Zr2Ta2GaB6 (P-6m2)
functional: r2SCAN
G: 169 GPa
modulus of elasticity in tension: 407 GPa

Fm-3m Ag(100) on I-43m Ca4Al6O13(100)
functional: r2SCAN+rVV10 with HSE06 band edges
remark: this method failed a lab check: a barrier's change between two metals on one substrate
Schottky barrier Φ_n: 1.40 eV
Schottky barrier Φ_p: 4.20 eV

MoB(001)/KCl(100) interface
functional: r2SCAN+rVV10
remark: this method failed a lab check: work of separation
work per unit area to separate the interface into two free surfaces: 0.526 J/m2

Fm-3m KCl(100) on P42/nmc HgI2(001)
functional: r2SCAN+rVV10
work per unit area to separate the interface into two free surfaces: 0.207 J/m2
shortest distance across the interface: 3.79 Å
interfacial dipole energy: -0.309 eV

Ni9Ge2Si (P-3m1)
functional: r2SCAN
magnetic moment: 0.00 μ_B/atom

Fm-3m SrF2(110) on I-42d AgAlS2(101)
functional: r2SCAN+rVV10 with HSE06 band edges
valence band offset of SrF₂ with respect to AgAlS₂: -3.38 eV
conduction band offset of SrF₂ with respect to AgAlS₂: 2.50 eV

P21/m ZrSe3(101) on C2221 BaNb2O6(021)
functional: r2SCAN+rVV10
work per unit area to separate the interface into two free surfaces: 0.479 J/m2
shortest distance across the interface: 2.12 Å
interfacial dipole energy: 1.77 eV

ZrN(100)/NbAs(101) interface, fit 2
functional: r2SCAN+rVV10
work per unit area to separate the interface into two free surfaces: 2.07 J/m2
shortest distance across the interface: 2.39 Å
junction contact potential: -2.29 eV

KCl(100)/HfPdSn(100)
functional: r2SCAN+rVV10 with HSE06 band edges
valence band offset of KCl with respect to HfPdSn: -5.24 eV
conduction band offset of KCl with respect to HfPdSn: 0.776 eV

Ba on Si(111)
functional: r2SCAN
interface energy per unit area: -0.302 J/m2

BaB₂Se₆(001)/La₂TiO₅(001) interface
functional: r2SCAN+rVV10
work per unit area to separate the interface into two free surfaces: 0.448 J/m2
shortest distance across the interface: 2.53 Å
interfacial dipole energy: 0.945 eV

TiSi₂(010) [Cmcm]/BaSnF₆(112̄0) interface
functional: r2SCAN+rVV10
shortest distance across the interface: 1.90 Å
interfacial dipole energy: -0.256 eV

Al₀.₁₈₇₅Ga₀.₈₁₂₅N/AlN heterojunction, pseudomorphic on Al₀.₁₈₇₅Ga₀.₈₁₂₅N(0001)
functional: HSE06 + spin-orbit coupling
conduction band offset of AlN with respect to Al₀.₁₈₇₅Ga₀.₈₁₂₅N: 1.14 eV
computed band gap of Al₀.₁₈₇₅Ga₀.₈₁₂₅N: 3.60 eV
computed band gap of AlN: 5.18 eV

MgCl₂(0001)/Ge₂Sb₂Te₅(0001) interface
functional: r2SCAN+rVV10
work per unit area to separate the interface into two free surfaces: 0.176 J/m2
shortest distance across the interface: 3.72 Å
interfacial dipole energy: -0.0306 eV

Pt₃InSn (#166)
functional: r2SCAN
V/N: 19.3 Å^3/atom

CdP₂(100)/Ta₃N₅(110)
functional: r2SCAN+rVV10 with HSE06 band edges
valence band offset of CdP₂ with respect to Ta₃N₅: 1.08 eV
conduction band offset of CdP₂ with respect to Ta₃N₅: 0.962 eV

Fm-3m NaF(100) on Fm-3m ZrO2(111)
functional: r2SCAN+rVV10
work per unit area to separate the interface into two free surfaces: 0.603 J/m2
shortest distance across the interface: 2.17 Å
interfacial dipole energy: -1.92 eV

HfNi₂Si₂ (#139), (112)-oriented surface, no spin
functional: PBEsol
E_vac − E_F: 4.71 eV

TaS₂(0001)/Nb₃Au(100) interface
functional: r2SCAN+rVV10
work per unit area to separate the interface into two free surfaces: 2.38 J/m2
shortest distance across the interface: 2.40 Å
junction contact potential: 1.51 eV

GaAs₀.₀₆₂₅Sb₀.₉₃₇₅/In₀.₂₅Al₀.₇₅As heterojunction, pseudomorphic on In₀.₈₁₂₅Ga₀.₁₈₇₅As₀.₃₁₂₅P₀.₆₈₇₅(110)
functional: HSE06 + spin-orbit coupling
conduction band offset of In₀.₂₅Al₀.₇₅As with respect to GaAs₀.₀₆₂₅Sb₀.₉₃₇₅: 0.127 eV
valence band offset of GaAs₀.₀₆₂₅Sb₀.₉₃₇₅ with respect to In₀.₂₅Al₀.₇₅As: 1.27 eV
computed band gap of GaAs₀.₀₆₂₅Sb₀.₉₃₇₅: 0.384 eV
computed band gap of In₀.₂₅Al₀.₇₅As: 1.78 eV

AlN(0001)A/6H SiC(0001)B, fit 2
functional: r2SCAN+rVV10 with HSE06 band edges
valence band offset of AlN with respect to SiC: -2.51 eV
conduction band offset of AlN with respect to SiC: 0.215 eV

CdZnTe₂(100) [zincblende (110)]/Ba₂TiO₄(101̄)
functional: r2SCAN+rVV10 with HSE06 band edges
valence band offset of CdZnTe₂ with respect to Ba₂TiO₄: 2.48 eV
conduction band offset of CdZnTe₂ with respect to Ba₂TiO₄: -1.76 eV

ZrN(100)/V₃S(100) interface, fit 2
functional: r2SCAN+rVV10
work per unit area to separate the interface into two free surfaces: 3.48 J/m2
shortest distance across the interface: 1.98 Å
junction contact potential: -1.44 eV

BAs(110)/OsSi(110)
functional: r2SCAN+rVV10 with HSE06 band edges
valence band offset of BAs with respect to OsSi: -0.706 eV
conduction band offset of BAs with respect to OsSi: 0.254 eV